DFT results

[HSE06] rutile titania, Rh_Ti defect, charge +1, spin 1, about Cs symmetry, nucleus: O with 1 Rh at 1.82 Å and 2 Ti at 2.15 to 2.16 Å, 1.82 Å from the atom with the most spin: oxygen-17 hyperfine interaction tensor eigenvalue closest to zero = -9.02 MHz, principal component of A(¹⁷O) with the second-largest magnitude = 18.9 MHz, largest-magnitude principal value of the ¹⁷O hyperfine tensor = -57.8 MHz, core spin-polarisation contribution to A_iso(¹⁷O) = 29.6 MHz
[HSE06] monoclinic zirconium oxide, F_O–Fᵢ pair, charge +1, spin 1/2, on the O site with 3 Zr at a mean 2.09 Å, about C1 symmetry, nucleus: O with 3 Zr at 2.06 to 2.16 Å, 2.45 Å from the atom with the most spin: oxygen-17 hyperfine interaction tensor eigenvalue closest to zero = -4.79 MHz, principal component of A(¹⁷O) with the second-largest magnitude = -5.23 MHz, largest-magnitude principal value of the ¹⁷O hyperfine tensor = -54.4 MHz, core spin-polarisation contribution to A_iso(¹⁷O) = 13.9 MHz
[HSE06] α-Al2O3 (R-3c), Ca on Al's site, charge +2, spin 3/2, about C3 symmetry, nucleus: O with 4 Al at 1.85 to 1.99 Å, 2.65 Å from the atom with the most spin, mean of 3 alike (remark: the ground state is unsure): oxygen-17 hyperfine interaction tensor eigenvalue closest to zero = 0.41 MHz, principal component of A(¹⁷O) with the second-largest magnitude = 0.43 MHz, largest-magnitude principal value of the ¹⁷O hyperfine tensor = -3.50 MHz, core spin-polarisation contribution to A_iso(¹⁷O) = 1.01 MHz
[HSE06] monoclinic hafnium dioxide (P2₁/c, #14), Lu_Hf–Ta_Hf pair, charge -1, spin 1/2, about C1 symmetry, nucleus: O with 1 Hf at 2.00 Å, 1 Ta at 2.02 Å and 1 Lu at 2.25 Å, 2.02 Å from the atom with the most spin: oxygen-17 hyperfine interaction tensor eigenvalue closest to zero = -2.89 MHz, principal component of A(¹⁷O) with the second-largest magnitude = 8.17 MHz, largest-magnitude principal value of the ¹⁷O hyperfine tensor = 8.85 MHz, core spin-polarisation contribution to A_iso(¹⁷O) = 1.05 MHz
[HSE06] beta-gallia, Li_Ga–Ti_Ga pair, charge 0, spin 1/2, on the Ga site with 4 O at a mean 1.84 Å and the Ga site with 6 O at a mean 2.00 Å, about C1 symmetry, nucleus: O with 2 Ga at 1.89 to 2.01 Å and 1 Li at 1.95 Å, with the most spin: oxygen-17 hyperfine interaction tensor eigenvalue closest to zero = 65.9 MHz, principal component of A(¹⁷O) with the second-largest magnitude = 68.6 MHz, largest-magnitude principal value of the ¹⁷O hyperfine tensor = -313 MHz, core spin-polarisation contribution to A_iso(¹⁷O) = 108 MHz
[HSE06] ordered Hf₀.₅Zr₀.₅O₂ (Pc, #7), C_O–Ta_Hf pair, polar orthorhombic phase, Hf and Zr in alternate (001) planes, charge 0, spin 1/2, on the O site with 2 Hf and 1 Zr at a mean 2.11 Å, about C1 symmetry, nucleus: O with 1 Hf at 2.05 Å, 1 Ta at 2.11 Å and 1 Zr at 2.19 Å, 2.69 Å from the atom with the most spin (remark: this charge is never the stable one): oxygen-17 hyperfine interaction tensor eigenvalue closest to zero = -3.63 MHz, principal component of A(¹⁷O) with the second-largest magnitude = -3.85 MHz, largest-magnitude principal value of the ¹⁷O hyperfine tensor = -23.6 MHz, core spin-polarisation contribution to A_iso(¹⁷O) = 5.21 MHz
[HSE06] magnesia (MgO), Ni_Mg defect, charge +1, spin 1/2, about D4h symmetry, nucleus: O with 5 Mg at 2.09 to 2.11 Å and 1 Ni at 2.13 Å, 2.13 Å from the atom with the most spin, mean of 2 alike: oxygen-17 hyperfine interaction tensor eigenvalue closest to zero = -31.6 MHz, principal component of A(¹⁷O) with the second-largest magnitude = -31.6 MHz, largest-magnitude principal value of the ¹⁷O hyperfine tensor = -78.3 MHz, core spin-polarisation contribution to A_iso(¹⁷O) = 12.0 MHz
[HSE06] tetragonal strontium titanium oxide (I4/mcm, #140), Na_Sr–Na_Sr pair, charge -1, spin 1/2, about C1 symmetry, nucleus: O with 2 Ti at 2.07 Å and 2 Sr at 2.75 to 2.79 Å, with the most spin (remark: this charge is never the stable one; some of the distortion may be the host's own): oxygen-17 hyperfine interaction tensor eigenvalue closest to zero = 70.5 MHz, principal component of A(¹⁷O) with the second-largest magnitude = 70.6 MHz, largest-magnitude principal value of the ¹⁷O hyperfine tensor = -267 MHz, core spin-polarisation contribution to A_iso(¹⁷O) = 96.9 MHz
[HSE06] zircon (ZrSiO₄), N_O–P_Si pair, charge +1, spin 1/2, about Cs symmetry, nucleus: O with 1 Si at 1.63 Å and 2 Zr at 2.12 to 2.32 Å, 2.82 Å from the atom with the most spin, mean of 2 alike: oxygen-17 hyperfine interaction tensor eigenvalue closest to zero = -2.96 MHz, principal component of A(¹⁷O) with the second-largest magnitude = -3.10 MHz, largest-magnitude principal value of the ¹⁷O hyperfine tensor = -15.2 MHz, core spin-polarisation contribution to A_iso(¹⁷O) = 3.08 MHz
[HSE06] HfSiO4 (I41/amd), F on O's site next to Y on Hf's site, charge -1, spin 1/2, about Cs symmetry, nucleus: O with 1 Si at 1.64 Å and 2 Hf at 2.12 to 2.18 Å, 2.88 Å from the atom with the most spin (remark: this charge is never the stable one): oxygen-17 hyperfine interaction tensor eigenvalue closest to zero = -58.1 MHz, principal component of A(¹⁷O) with the second-largest magnitude = -58.2 MHz, largest-magnitude principal value of the ¹⁷O hyperfine tensor = -80.8 MHz, core spin-polarisation contribution to A_iso(¹⁷O) = 4.84 MHz
[HSE06] zinc(II) oxide (ZnO), Ag_Zn–Liᵢ pair, charge +1, spin 1/2, about Cs symmetry, nucleus: O with 4 Zn at 1.94 to 1.98 Å, 4.55 Å from the atom with the most spin: oxygen-17 hyperfine interaction tensor eigenvalue closest to zero = 0.05 MHz, principal component of A(¹⁷O) with the second-largest magnitude = 0.05 MHz, largest-magnitude principal value of the ¹⁷O hyperfine tensor = -5.63 MHz, core spin-polarisation contribution to A_iso(¹⁷O) = 1.55 MHz
[HSE06] argutite (germanium oxide), Ru_Ge defect, charge +1, spin 3/2, about D2h symmetry, nucleus: O with 3 Ge at 1.88 to 1.91 Å, 3.45 Å from the atom with the most spin, mean of 4 alike: oxygen-17 hyperfine interaction tensor eigenvalue closest to zero = -1.82 MHz, principal component of A(¹⁷O) with the second-largest magnitude = -1.91 MHz, largest-magnitude principal value of the ¹⁷O hyperfine tensor = -3.72 MHz, core spin-polarisation contribution to A_iso(¹⁷O) = 0.56 MHz
[HSE06] hexagonal La2O3 (P-3m1), Co on La's site, charge +2, spin 3, about Cs symmetry, nucleus: O with 1 Co at 1.79 Å and 3 La at 2.60 to 2.77 Å, 1.79 Å from the atom with the most spin, mean of 2 alike (remark: a lower, rearranged state exists): oxygen-17 hyperfine interaction tensor eigenvalue closest to zero = -8.16 MHz, principal component of A(¹⁷O) with the second-largest magnitude = -13.9 MHz, largest-magnitude principal value of the ¹⁷O hyperfine tensor = -15.2 MHz, core spin-polarisation contribution to A_iso(¹⁷O) = 11.3 MHz
[HSE06] cubic Y2O3 (Ia-3), Ca on Y's site next to Ge on Y's site, charge +1, spin 1/2, on the Y site with 6 O at a mean 2.28 Å and the Y site with 6 O at a mean 2.28 Å, about C1 symmetry, nucleus: O with 1 Ge at 1.81 Å and 3 Y at 2.46 to 2.68 Å, 2.76 Å from the atom with the most spin: oxygen-17 hyperfine interaction tensor eigenvalue closest to zero = 1.92 MHz, principal component of A(¹⁷O) with the second-largest magnitude = 2.20 MHz, largest-magnitude principal value of the ¹⁷O hyperfine tensor = -25.6 MHz, core spin-polarisation contribution to A_iso(¹⁷O) = 7.62 MHz